GGA-PBE gives MoOF2 in P4/mmm (under 3 GPa pressure) a volume of 15.3 Å^3/atom. GGA-PBEsol gives PbSn4Te5 in I4/mmm a volume of 31.6 Å^3/atom. PET-MAD-S 1.6 (machine-learned potential) gives In5Al2N7 in R-3m a Hill-averaged shear modulus GH of 110.9 GPa, a Hill-averaged Young's modulus of 281.6 GPa, an elastic tensor component C11 of 368.6 GPa, an elastic tensor component C12 of 149.5 GPa, an elastic tensor component C13 of 92.44 GPa and an elastic tensor component C33 of 431.1 GPa. r²SCAN predicts that Ti3C2Si in P63/mmc (+2.4% (0001) biaxial strain, out-of-plane dimension fixed) has an average DOS within approximately ±0.4 eV of the Fermi level of 0.305 states/eV per atom. SevenNet-0 (machine-learned potential) predicts that ordered PbHf0.5Ti0.5O3 in R3m has a lowest ω_opt(Γ) (< 0 if imaginary) of -62.18 1/cm. PET-OMat-S (machine-learned potential) predicts that SrNaIn2 in Fm-3m (remark: without LO-TO splitting) has a highest phonon wavenumber at q = 0 (without LO–TO splitting) of 139 1/cm. Stillinger-Weber (force field) predicts that Zn2SSe in P3m1 (-1.5% biaxial strain in the (0001) plane) has an E(ε) − E(0) of 4.243 meV per atom and a mean in-plane stress (negative in compression) of -2.198 GPa. HSE06@PBE gives Hf3N4 in I-43d a calculated bandgap energy of 2.99 eV. When Hf3N4 (cubic (c-Hf3N4), I-43d) is measured, the band gap is 1.8 eV. LDA gives Ba2SrHf3O9 in Cmmm (remark: doubtful: it includes the strain energy of another functional's geometry) a ΔEf of -3.87 eV atom⁻¹. MACE-MPA-0 (machine-learned potential) gives LaRh2InSb in I4mm a K0 of 76 GPa. RPBE predicts that CuTlO2 in P4/mmm (at 12 GPa) has an average DOS within approximately ±0.2 eV of the Fermi level of 0.320 states/eV per atom and a ⟨vF⟩ of 5.518 10⁵ m/s. MACE-MPA-0+D3(BJ) (machine-learned potential) predicts that K3Cl2Br in P-6m2 (P-6m2-ordered, unlike-pair fraction 19%) has a configurational energy relative to the ordered P-6m2 structure containing 38% unlike pairs of 0.525 meV per atom.